First-principles data

Task: estimate the MACE-MPA-0 (machine-learned potential) result for a neutral O vacancy (site 3 of 4) in Y2TaNbO8 (space group C2) (24-atom cell, from the pure elements).
Answer: ΔEf 6.22 eV

Q: What does DFT-PBE give for Al2 Lu1 O6 Y1 (space group Imm2)?
A: The calculated largest Eg near the Fermi energy is 4.529 eV and the calculated HOMO-LUMO energy gap ΔEHL is 4.529 eV.

Q: What does DFT-PBE give for a two-dimensional structure of Ga1 S1 Se1 Tl1?
A: The lattice parameter a is 3.893 Å and the thickness between the outermost atoms is 5.106 Å.

Task: estimate the hybrid DFT (HSE06) result for a neutral Sb vacancy in Ga3SbAs2 (space group P3m1) (24-atom cell) (remark: doubtful).
Answer: total magnetic moment per cell 0.013 Bohr magnetons and largest local magnetic moment (spin contribution) 0.000 Bohr magnetons

Q: What does DFT (r2SCAN) give for La1 O3 Y1(0 0 1) surface (space group C2/m) (17.2 Å slab)?
A: The IP is 5.23 eV.

Task: estimate the PET-OMat-S+D3(BJ) (machine-learned potential) result for Cd2 S1 Te1 (space group P3m1).
Answer: elastic stiffness constant C44 9.31 GPa, νH 0.383, longitudinal acoustic velocity (polycrystalline average) 3.422 km/s, aggregate shear-wave velocity VS 1.489 km/s and Debye temperature (elastic) 161.6 K

Experiment gives TiO2 (brookite, Pbca) a mean surface energy of 1 J/m² (calorimetry).
Q: What does DFT-PBEsol give for the (010) surface of brookite TiO2 (space group Pbca) (13.9 Å film) (remark: doubtful: it includes the strain energy of another functional's geometry)?
A: The surface formation energy is 0.95 J/m2.

Q: What does AM05 give for Ge1 Pt2 (space group P31m)?
A: The near-Fermi-level density of states (DOS, window half-width ≈ 0.4 eV) is 0.225 states/eV per atom.

Task: estimate the rev-vdW-DF2 result for fluorite-type CoSi2(1 1 0) surface (space group Fm-3m) (9.4 Å slab).
Answer: near-Fermi-level density of states (DOS, window half-width ≈ 0.2 eV) 0.532 states/eV per atom

Q: What does DFT-PBEsol give for C3 Mo1 Nb1 Ta2 (space group Pm)?
A: The near-Fermi-level density of states (DOS, window half-width ≈ 0.4 eV) is 0.369 states/eV per atom and the Ta2Nb2C3–Ta2Mo2C3 mixing energy (R3m endmembers as reference) is -8.186 meV per atom.

Task: estimate the DFT-PBEsol result for arsenic substituting for selenium (next to 3 Sn) in a sheet of Se6 Sn2 Ti1 (1/18 substitution).
Answer: workfunction 5.72 eV

Task: estimate the HSE03 result for In1 N2 Sc1(1 1 0) surface (space group P4/mmm) (9.2 Å slab).
Answer: IP 4.19 eV

Task: estimate the DFT-PBEsol result for niobium substituting for chromium in Cr3 Hf1 N4 (space group Pm-3m) (1/12 substitution) (remark: not the ground state).
Answer: lattice parameter a 4.263 Å, ⟨d⟩ from the doped site to its 6 NNs 2.193 Å and change in average atomic volume 0.864 %

In the lab, undoped O4 Pb1 W1 (scheelite, I41/a) shows a band gap of 3.9 eV.
Task: estimate the DFT (LDA) result for a neutral tungsten-on-lead antisite defect in O4 Pb1 W1 (space group C2/c) (24 atoms/cell).
Answer: calculated largest Eg near the Fermi energy 1.924 eV and calculated HOMO-LUMO energy gap ΔEHL 0.000 eV

Q: What does DFT (r2SCAN) give for a neutral yttrium monovacancy in In1 N2 Y1 (space group R-3m) (28 atoms/cell)?
A: The total magnetic moment per cell is 3 Bohr magnetons and the largest local magnetic moment (spin contribution) is 0.263 Bohr magnetons.

Q: What does PET-OMAD-S (machine-learned potential) give for a neutral W-on-Al antisite in WAl12 (space group Im-3) (26-atom cell, Al-rich)?
A: The ΔEf is 1.55 eV.